triclinic MnLiPO5 [P-1], neutral missing O atom (site 4 of 5), 32-atom cell, chemical potentials of the pure elements | mBEEF (remark: doubtful: it includes the strain energy of another functional's geometry) | E_form: 2.67 eV
hexagonal Ir(0001) slab [P63/mmc], 6.6 Å thin film | PBEsol | surface energy γ: 2.73 J m-2